formula	system	functional	d_Al–N of the adsorbed species [angstrom]	d_C–N of the adsorbed species [angstrom]
Al(dmap)(CH3) adsorbed on Al/Cu-terminated η2-CuAl(001) (axes b < c < a)	dmap: 1-dimethylamino-2-propoxide	rev-vdW-DF2	2.11	1.48